Calculated properties

We ran PBE+D3(BJ) on Mo4SeTe7 (Pm, #6) and found that its mean distance from the Mo site to its 8 nearest neighbours is 2.764 Å.